First-principles data

Within PBE0-D3(BJ) on r2SCAN+rVV10 geometries, the reaction Si-H + HF → Si-F + H2 of one molecule with one Si-H bond in amorphous SiCN:H dielectric whose H atomic fraction is 39% (represented by Si<sub>36</sub>N<sub>22</sub>C<sub>28</sub>H<sub>54</sub>) (at one 1.5 Å bond picked for a low transition state, with the attacked Si bonded to 1 H, 2 N and 1 C, and the leaving H to 1 Si) (remark: not checked against measurements; the glass is a bond-switching model) is found to have an energy of the molecular precursor state relative to the gas-phase molecule plus the empty glass of -0.30 eV.